DFT results

A surface Al atom (bonded to 3 O, and to O of the adsorbate; 0.3 Å above the adsorbate-free surface's top heavy atom) beside intact adsorbed WOCl4 on pristine (0001) facet of α-phase Al₂O₃ (coverage 0.73 per nm²) was studied in r2SCAN ΔSCF on r2SCAN+rVV10 geometries (remark: its lab check passed, but had no case like this; partly dissociated, with a bond stretched by over 18%; at best metastable, as a reacted form is lower; a bond of the surface opens), where its core-level Al 2p3/2 binding-energy shift (relative to the substrate's own line) equals 0.09 eV, its initial-state part of the Al 2p3/2 shift (relative to the substrate's own line) equals -0.19 eV and its final-state (screening) part of the Al 2p3/2 shift (relative to the substrate's own line) equals 0.28 eV.
Within PBEsol ΔSCF on r2SCAN+rVV10 geometries, an Al atom (bonded to 3 C, and to O of the surface) of intact adsorbed AlMe3 on clean monoclinic HfO₂(-111) slab (coverage 0.76 per nm²) (remark: not checked against measurements) is found to have a core-level Al 2p3/2 binding-energy shift (relative to Al bonded to 3 C in gaseous AlMe3) of -1.89 eV.
Within HSE06 ΔSCF on r2SCAN+rVV10 geometries, an Al atom (in C4H10AlO; bonded to O and C, and to Ge of the surface) of reacted AlMe2(OiPr) (split into C4H10AlO (on Ge and Si) and CH3 (on Si)) on bare Si0.5Ge0.5(100), with buckled dimers (p(2×2)) (coverage 0.82 per nm²) (remark: not checked against measurements; one random arrangement of the alloy; other products may be lower) is found to have a core-level Al 2p3/2 binding-energy shift (relative to Al bonded to O and 2 C in gaseous AlMe2(OiPr)) of -0.31 eV.
An Al atom (in C2H6Al; bonded to 2 C, and to 2 S of the surface) of the adsorbed product of the step S-H* + AlMe3 → S-AlMe2* + CH4 on zinc-blende ZnS(110) with mixed molecular and dissociated H₂S, one per top Zn, one third as SH and H (coverage 0.82 per nm²) was studied in PBEsol ΔSCF on r2SCAN+rVV10 geometries (remark: not checked against measurements; the surface is metastable, as it has a lower form; the product may have lower forms), where its core-level Al 2p3/2 binding-energy shift (relative to Al bonded to 3 C in gaseous AlMe3) equals -1.52 eV.
Within HSE06 ΔSCF on r2SCAN+rVV10 geometries, an Al atom (bonded to O and 2 C, and to O of the surface) of intact adsorbed AlMe2(OiPr) on (0001)-oriented β-Si₃N₄ with surface concentrations of 6.0 × 10¹⁴ OH/cm² and 6.0 × 10¹⁴ NH/cm² (coverage 0.67 per nm²) (remark: not checked against measurements; the surface is metastable, as it has a lower form) is found to have a core-level Al 2p3/2 binding-energy shift (relative to Al bonded to O and 2 C in gaseous AlMe2(OiPr)) of -0.90 eV.
An Al atom (in C2H6Al; bonded to 2 C, and to 4 Cu of the surface) of the adsorbed product of the step AlMe3 → AlMe2* + Me* on adsorbate-free Cu(100) (coverage 0.99 per nm²) was studied in r2SCAN ΔSCF on r2SCAN+rVV10 geometries (remark: not checked against measurements; the product may have lower forms), where its core-level Al 2p3/2 binding-energy shift (relative to Al bonded to 3 C in gaseous AlMe3, after adding the adsorbate-free surface's work function) equals -2.42 eV, its initial-state part of the Al 2p3/2 shift (relative to Al bonded to 3 C in gaseous AlMe3, after adding the adsorbate-free surface's work function) equals 0.97 eV and its final-state (screening) part of the Al 2p3/2 shift (relative to Al bonded to 3 C in gaseous AlMe3, after adding the adsorbate-free surface's work function) equals -3.39 eV.
Within HSE06 ΔSCF on r2SCAN+rVV10 geometries, a surface Al atom (bonded to 3 N, and to C of the adsorbate; 1.6 Å below the adsorbate-free surface's top heavy atom) beside reacted InMe3 (split into C2H6In (on Al and F) and CH3 (on Al)) on partially F-terminated AlN(0001) (three F to every four top Al atoms) (coverage 1.00 per nm²) (remark: its lab check passed, but had no case like this; the slab has an unscreened polarization field; the slab's own field lowers the top's lines by roughly 0.55 eV against the substrate's; other products may be lower) is found to have a core-level Al 2p3/2 binding-energy shift (relative to the substrate's own line) of -0.91 eV.